DFT results

hexagonal TaAs (space group P6₃/mmc, #194), (101̄0) surface plane, 17.3 Å thick by LDA => vacuum work function 4.68 eV
hexagonal Nb (space group P6₃/mmc, #194), (101̄0) surface plane, 9.4 Å thick by vdW-DF3-opt1 => vacuum work function 4.30 eV; vs measured: Nb (Im-3m): work function = 4 eV (W0 in W = W0 + alpha T, extrapolated to 0 K, thermionic emission)
orthorhombic RuSn₄ (space group Ccce, #68), (110) surface plane, 11.0 Å thick by PBEsol => vacuum work function 4.35 eV
Y₂HfGa₂, (100)-oriented film, thickness: approx. 14 Å, indexing: ordered cell, substitution: Pb for outermost Ga by HSE06 => vacuum work function 3.47 eV
monoclinic Ca₂AlF₈ (space group C2/m, #12), (100) surface plane, 4.4 Å thick by r²SCAN+D3(BJ)-ATM => vacuum work function 7.08 eV
orthorhombic Pb₃Sn₂SeTe₄ (space group Imm2, #44), (100) surface plane, 6.7 Å thick by r2SCAN => vacuum work function 4.26 eV
tetragonal ScHf₄Rh₅ (space group P4/mmm, #123), (101) surface plane, 9.5 Å thick by PBEsol => vacuum work function 3.90 eV
hexagonal Ca₃Mg₄ (space group P6₃/m, #176), (0001) surface plane, 8.2 Å thick by TM => vacuum work function 3.34 eV
ZrTiB4 (space group P6/mmm), (11-20) surface, 6.2 Å film by r2SCAN => vacuum work function 4.24 eV
Zr8CN2 (space group C2/m), (010) surface, 11.5 Å film by PBEsol => vacuum work function 3.08 eV
trigonal AgAuPdSn (space group P3m1, #156), (112̄0) surface plane, 9.2 Å thick by TM => vacuum work function 4.45 eV
BaRh2GaAs (space group I4mm), (100) surface, 4.2 Å film by MVS => vacuum work function 4.47 eV
trigonal Ir₂Rh₇ (space group P3̄1m, #162), (112̄0) surface plane, 9.3 Å thick by r²SCAN-L => vacuum work function 4.85 eV
tetragonal ZrMn₂B₂ (space group I4/mmm, #139), (100) surface plane, 10.1 Å thick by r2SCAN => vacuum work function 4.14 eV
Co3PtNi2, (100) film, about 11 Å thick (on the ordered crystal's own axes) by r2SCAN => vacuum work function 4.44 eV
monoclinic Ta₃MoAs₃P (space group Cm, #8), (010) surface plane, 8.4 Å thick by mBEEF => vacuum work function 4.87 eV
monoclinic LiSbS (space group P2₁/m, #11), (010) surface plane, 15.2 Å thick by HISS+SOC (remark: doubtful) => vacuum work function 4.40 eV
orthorhombic Hf₂TiN (space group Immm, #71), (010) surface plane, 4.1 Å thick by MS0 => vacuum work function 3.26 eV
Ca₂YGa₆, (101̄0)-oriented film, thickness ≈ 13 Å, indexed as {11-20} in the underlying hexagonal cell, Sc substituted for the outermost Ca by HSE12s+SOC => vacuum work function 4.58 eV
Bi2SbTe (space group R-3m), (10-10) surface, 8.0 Å film by optB86b-vdW => vacuum work function 4.45 eV
TiNiCu2, (001) film, about 10 Å thick ({001} on the underlying tetragonal axes), with Al for the outermost Cu by SOGGA => vacuum work function 3.34 eV
rhombohedral TiNb₃CN₃ (space group R3m, #160), (112̄0) surface plane, 6.2 Å thick by HSE03 => vacuum work function 3.49 eV
YHfPt4Ga2 (space group P-6m2), (11-20) surface, 10.7 Å film by HISS => vacuum work function 4.31 eV
TiCoNi₂Al₂, (010)-oriented film, thickness: approx. 12 Å, indexing: ordered cell, substitution: Si for outermost Al by PBEsol => vacuum work function 4.94 eV